Calculated properties

- gas-phase dissociative electron attachment e⁻ + SnMe2I2 → SnMeI2⁻ + CH3: r2SCAN-D4//ωB97X-D3(BJ) (remark: not checked against measurements) reaction threshold energy from thermochemistry at 0 K -0.63 eV
- gas-phase DEA pathway of InF(NH2)2 with InF(NH2)⁻ as the ionic fragment and NH2 as the neutral fragment: r2SCAN-D4//ωB97X-D3(BJ) (remark: not checked against measurements) reaction threshold energy from thermochemistry at 0 K 0.43 eV
- gas-phase dissociative ionization e⁻ + Mo(NtBu)2(OH)2 → Mo(NtBu)(OH)2⁺ + NtBu + 2 e⁻: PBE0-D3(BJ)//ωB97X-D3(BJ) (remark: not checked against measurements) reaction threshold energy from thermochemistry at 0 K 11.16 eV
- the gas-phase dissociative electron attachment e⁻ + CH3CF2CH3 → CH3CFCH3 + F⁻, parent molecule: 2,2-difluoropropane: r2SCAN-D4//ωB97X-D3(BJ) (remark: not checked against measurements) reaction threshold energy from thermochemistry at 0 K 1.74 eV
- gas-phase dissociative electron attachment e⁻ + InCl(OEt) → In(OEt)⁻ + Cl: r2SCAN-D4//ωB97X-D3(BJ) (remark: not checked against measurements) reaction threshold energy from thermochemistry at 0 K 1.94 eV
- dissociative ionization of gas-phase CF3CH=CF2 by electron impact to give F⁺ + CF3CHCF + 2e⁻, parent molecule: 1,1,3,3,3-pentafluoropropene: r2SCAN-D4//ωB97X-D3(BJ) reaction threshold energy from thermochemistry at 0 K 22.90 eV
- gas-phase ion-pair formation e⁻ + AcOnBu → nBu⁺ (rearranged) + OAc⁻ + e⁻, parent molecule: butyl acetate: ωB97M-V//ωB97X-D3(BJ) (remark: not checked against measurements) reaction threshold energy from thermochemistry at 0 K 7.57 eV
- gas-phase dissociative electron attachment e⁻ + WO2(NMe2)2 → WO(NMe2)2 + O⁻: ωB97M-V//ωB97X-D3(BJ) (remark: not checked against measurements) reaction threshold energy from thermochemistry at 0 K 5.56 eV
- the gas-phase dissociative ionization e⁻ + Ti(NMe2)(OH)2 → Ti(OH)2 + NMe2⁺ + 2 e⁻: r2SCAN-D4//ωB97X-D3(BJ) (remark: not checked against measurements; a ground state's spin is unsure; the ion is taken intact, though it has a lower isomer) reaction threshold energy from thermochemistry at 0 K 12.11 eV
- ion-pair dissociation channel e⁻ + Ge2H6 → GeH3⁻ + GeH3⁺ + e⁻ (gas phase): ωB97M-V//ωB97X-D3(BJ) (remark: not checked against measurements) reaction threshold energy from thermochemistry at 0 K 9.17 eV
- the gas-phase dissociative electron attachment e⁻ + GeH3I → GeH3⁻ + I: PBE0-D3(BJ)//ωB97X-D3(BJ) (remark: not checked against measurements) reaction threshold energy from thermochemistry at 0 K 1.28 eV
- gas-phase dissociative ionization e⁻ + Ga(CH2SiMe3)Cl2 → GaCl2⁺ + CH2SiMe3 + 2 e⁻: ωB97M-V//ωB97X-D3(BJ) (remark: not checked against measurements) reaction threshold energy from thermochemistry at 0 K 11.42 eV
- Cl atom elimination from RuFCl2 upon gas-phase electron capture to leave the RuFCl⁻ anion: CCSD(T)//ωB97X-D3(BJ) (remark: not checked against measurements) reaction threshold energy from thermochemistry at 0 K 0.00 eV
- gas-phase dissociative electron attachment e⁻ + AlCl(NMe3) → Al(NMe3) + Cl⁻: r2SCAN-D4//ωB97X-D3(BJ) (remark: not checked against measurements) reaction threshold energy from thermochemistry at 0 K 1.54 eV
- the gas-phase ion-pair formation e⁻ + MgClBr → MgBr⁺ + Cl⁻ + e⁻: CCSD(T)//ωB97X-D3(BJ) (remark: not checked against measurements) reaction threshold energy from thermochemistry at 0 K 8.81 eV
- gas-phase dissociative ionization e⁻ + Ge(vinyl)4 → Ge(vinyl)3⁺ + C2H3 + 2 e⁻: PBE0-D3(BJ)//ωB97X-D3(BJ) (remark: not checked against measurements) reaction threshold energy from thermochemistry at 0 K 9.62 eV
- gas-phase negative ion formation via e⁻ + ZrClBr2 → ZrClBr + Br⁻: ωB97M-V//ωB97X-D3(BJ) (remark: not checked against measurements) reaction threshold energy from thermochemistry at 0 K 1.27 eV
- As⁺ + OH + 2e⁻ product channel in the electron ionization of gas-phase As(OH): r2SCAN-D4//ωB97X-D3(BJ) (remark: not checked against measurements; an atom's spin-orbit lowering may be too small) reaction threshold energy from thermochemistry at 0 K 13.22 eV
- gas-phase dissociative ionization e⁻ + TeMe → Te + CH3⁺ + 2 e⁻: PBE0-D3(BJ)//ωB97X-D3(BJ) (remark: not checked against measurements) reaction threshold energy from thermochemistry at 0 K 12.29 eV
- gas-phase dissociative electron attachment e⁻ + Si(vinyl)4 → Si(vinyl)3⁻ + C2H3: ωB97M-V//ωB97X-D3(BJ) (remark: not checked against measurements) reaction threshold energy from thermochemistry at 0 K 2.81 eV
- electron-impact ion-pair formation from gas-phase IF7 giving IF6⁺ and F⁻: ωB97M-V//ωB97X-D3(BJ) (remark: not checked against measurements) reaction threshold energy from thermochemistry at 0 K 8.61 eV
- gas-phase CoCl2⁺ production via e⁻ + CoCl2(AsH3) → CoCl2⁺ + AsH3 + 2e⁻: ωB97M-V//ωB97X-D3(BJ) (remark: not checked against measurements) reaction threshold energy from thermochemistry at 0 K 11.32 eV
- the gas-phase dissociative ionization e⁻ + Al(C5Me5)Me → AlMe⁺ + C5Me5 + 2 e⁻: PBE0-D3(BJ)//ωB97X-D3(BJ) (remark: not checked against measurements) reaction threshold energy from thermochemistry at 0 K 9.62 eV
- O atom elimination from VOCl2 upon gas-phase electron capture to leave the VCl2⁻ anion: r2SCAN-D4//ωB97X-D3(BJ) (remark: not checked against measurements) reaction threshold energy from thermochemistry at 0 K 4.67 eV